At the PET-OMat-S (machine-learned potential) level, Ga2NAs in P-4m2 (+3% shear strain between [110] and [001]) shows a min. optical phonon freq. at Γ (imag. as negative) of 51.00 1/cm.
At the LDA level, rhombohedral ScRbTe2 in R-3m shows a min. optical phonon freq. at Γ (imag. as negative) of 73.55 1/cm.
At the PBEsol level, rhombohedral TaSiCSn in R3m shows a min. optical phonon freq. at Γ (imag. as negative) of 48.78 1/cm.
According to r2SCAN, orthorhombic CaBa3Te4 in Cmmm has a min. optical phonon freq. at Γ (imag. as negative) of 44.17 1/cm, a directionally averaged lattice thermal conductivity κL at 300 K of 3.136 W/mK and an orientation-averaged phonon thermal conductivity at 300 K for isotopically pure material of 3.165 W/mK.
According to PBEsol, Rb6Au2IBr3 in C2 has a min. optical phonon freq. at Γ (imag. as negative) of 30.94 1/cm, an average high-frequency dielectric constant of 3.012 and a static refractive index n(0) averaged over directions of 1.736.
According to PBEsol, In2BiSe in R-3m (on the lattice of In2BiTe) has a min. optical phonon freq. at Γ (imag. as negative) of 53.87 1/cm.
According to r2SCAN, LuRh2PtB in P4/mmm has a min. optical phonon freq. at Γ (imag. as negative) of 87.65 1/cm.
According to PBEsol, monoclinic SrGeN2O8 in C2/m has a min. optical phonon freq. at Γ (imag. as negative) of -54.06 1/cm, an average high-frequency dielectric constant of 3.592 and a static refractive index n(0) averaged over directions of 1.895.